First-principles data

[DFT (r2SCAN)] Ti₃Ni [Cmcm]: mean Bader charge (Ti) = 0.72 e, mean Bader charge (Ni) = -2.09 e
[DFT (r2SCAN)] SrSnS2F [P4/nmm]: mean Bader charge (Sr) = 1.63 e, mean Bader charge (Sn) = 1.32 e, mean Bader charge (S) = -1.05 e, mean Bader charge (F) = -0.85 e